First-principles data

Crystal, System, Method, Remark, Result
F ingress at the Si-terminated (021) face of ZrSi2, "axes c < a < b, the most weakly bound atom of an adsorbed layer of 9.8 F atoms/nm² (6 per cell), with the others left on the surface, from its most stable site up to 2.58 Å deep to that 2.58 to 5.16 Å deep", r2SCAN+rVV10 on rescaled rev-vdW-DF2 geometries, "not checked against measurements; metastable, as a structure with a displaced host atom lies lower; the saddle leads to a state with another adatom moved", overall activation barrier Ea (not ZPE-corrected) 0.81 eV
"β-Si3N4(0001) (NH2: 6.0/nm², NH: 6.0/nm²)", "reaction N-H* + As(NMe2)3 → N-As(NMe2)2* + HNMe2 (first ligand exchange), 1.50 nm² cell", HSE06-D3(BJ)//r2SCAN+rVV10, r2SCAN+rVV10 missed its lab check on barriers; includes a rearrangement after desorption, "overall kinetic barrier (largest E_later − E_earlier over all pairs of states, counting desorption) 1.39 eV"
"4H-SiC(0001), with one H on each top Si atom", "etch step (*C)3Si• + ClF3(g) → (*C)3SiF + ClF2(g) (the dangling bond taking F from ClF3), 0.98 nm² cell", HSE06-D3(BJ)//r2SCAN+rVV10 with a CCSD(T) cluster correction, "this method missed its lab check on barriers; a state is metallic, and so sensitive to the k-mesh; a structure isn't fully relaxed; its electronic state is in doubt; no saddle was found; on the hexagonally stacked one of this polytype's two terraces; semilocal DFT tends to lower or remove radicals' barriers", "overall barrier height (greatest energy of any state above any preceding one, desorption steps included) 0.07 eV"
α-quartz SiO2(10-10) with 7.6 × 10¹⁴ vicinal silanols cm⁻², "etch step (*O)SiF3 + HF(g) + NH3(g) → *OH + NH3(g) + SiF4(g) (HF breaking the last Si-O back bond, with NH3 as the proton's relay; once the site has reacted with 2 HF), 1.31 nm² cell", rev-vdW-DF2//r2SCAN+rVV10, r2SCAN+rVV10 missed its lab check on barriers; a better way to the gas may need less; a higher saddle may lie on the way; a proton is already shared or passed in the adsorbed state, "overall barrier height (greatest energy of any state above any preceding one, desorption steps included) 1.56 eV"
bare In0.5Ga0.5As(110) slab, "etch step *Ga + *AsH2 + HBr(g) → *Ga-Br + AsH3(g) (HBr turning AsH2 into AsH3, with its Br going to Ga; once the site has reacted with 2 HBr), 1.46 nm² cell", rev-vdW-DF2//r2SCAN+rVV10, not checked against measurements; a better way to the gas may need less; a higher saddle may lie on the way; a lower path may exist; includes a rearrangement after desorption; the alloy is an ordered stand-in, "overall barrier height (greatest energy of any state above any preceding one, desorption steps included) 0.61 eV"
inward diffusion of B at the W(100) surface, "1.2 B atoms/nm², from its most stable site up to 2.15 Å deep to that 2.15 to 4.3 Å deep", r2SCAN+rVV10 on rescaled rev-vdW-DF2 geometries, not checked against measurements; a host atom moved far off its site; a lower route may have been missed, overall activation barrier Ea (not ZPE-corrected) 3.59 eV
inward diffusion of N at the Si-terminated (021) face of the C49 phase of TiSi2, "axes a < c < b, 1.2 N atoms/nm², from its most stable site on the surface to that up to 2.37 Å deep", rev-vdW-DF2, not checked against measurements; the real surface would probably be partly covered by its own adatoms, overall activation barrier Ea (not ZPE-corrected) 2.48 eV; ZPE correction to Ea -0.02 eV; pre-exp. factor (300 °C) 5.8e+12 s⁻¹
outward sulfur transport at the (110)-oriented tantalum surface, "1.6 S atoms/nm², from its most stable site up to 2.15 Å deep to that on the surface", r2SCAN+rVV10 on rescaled rev-vdW-DF2 geometries, not checked against measurements; a host atom moved far off its site; the saddle leads to a state with a displaced host atom, overall activation barrier Ea (not ZPE-corrected) 0.30 eV
outward fluorine transport at the (10-10)-oriented ruthenium surface, "1.4 F atoms/nm², from its most stable site 2.15 to 4.3 Å deep to that up to 2.15 Å deep", r2SCAN+rVV10 on rescaled rev-vdW-DF2 geometries, not checked against measurements, overall activation barrier Ea (not ZPE-corrected) 0.93 eV
inward diffusion of B at the Co/Si-terminated CoSi2(110) surface, "1.2 B atoms/nm², from its most stable site on the surface to that up to 2.15 Å deep", BEEF-vdW on rescaled rev-vdW-DF2 geometries, not checked against measurements, overall activation barrier Ea (not ZPE-corrected) 0.41 eV
otherwise H-terminated Si(110), "reaction SnH3* + H* → SnH2* + H2(g) (elimination from an adsorbed fragment; the group's H leaves with the other site's H) at two bonded surface atoms (Si-SnH3 and Si-H), 1.25 nm² cell", r2SCAN+rVV10, "not checked against measurements; the path ends above the lowest product, and the step's own rise may be far lower; the path's product lies well above the lowest", "overall kinetic barrier (largest E_later − E_earlier over all pairs of states, counting desorption) 1.98 eV"
"hydroxylated monoclinic ZrO2 (-111) with terminal OH, bridging OH and H2O densities of 2.3, 2.3 and 2.3 nm⁻² respectively", "reaction O-H* + Sn(NMe2)4 → O-Sn(NMe2)3* + HNMe2 (first ligand exchange), 1.33 nm² cell", r2SCAN+rVV10, "this method missed its lab check on barriers; a barrierless path may exist; a lower path may exist; the path ends above the lowest product, and the step's own rise may be far lower", overall kinetic barrier for reaction and desorption (largest cumulative climb between any state and a later one) 1.07 eV